DFT results

Formula & Space group & System & Method & Remark & Result \\
\hline
amorphous multicomponent oxide with In, Ga and Zn cations in a mole ratio of 2:1:3 & - & In atom (with a share of the trapped electrons; neighbours O at 2.17, 2.24, 2.27, 2.28 and 2.42 Å; nearest metal Zn at 2.87 Å; 4.22 Å from the defect) at interstitial H (charge -1; as a hydroxyl; nearest metals Zn at 2.3 Å, Zn at 2.4 Å, Ga at 2.7 Å, Zn at 2.9 Å and Ga at 3.0 Å) & HSE06 ΔSCF on r2SCAN geometries & not checked against measurements; a learned potential made the glass; it may ionize in a larger cell; metals trap two of the electrons, and in HSE06 such forms are almost never as stable as charge +1; without the cell's charged background, about 0.2 eV higher per unit of positive charge & In 3d core-level binding energy shift relative to the In average in the defect-free film -0.78 eV \\
monoclinic ZrO2 & P21/c & La on Zr's site next to N on O's site, charge +3, spin 1/2, on the O site with 3 Zr at a mean 2.09 Å, about C1 symmetry, nucleus: N with 2 O at 1.34 to 1.36 Å, 2 Zr at 2.54 to 2.58 Å and 1 La at 3.00 Å, part of the defect and with the most spin & DFT-HSE06 & - & ¹⁴N principal hyperfine coupling constant (smallest in magnitude) 0.86 MHz; ¹⁴N A-tensor eigenvalue of intermediate magnitude 2.48 MHz; principal ¹⁴N hyperfine coupling constant of largest magnitude 124 MHz; core-polarization contribution to the ¹⁴N isotropic hyperfine coupling constant -40.4 MHz \\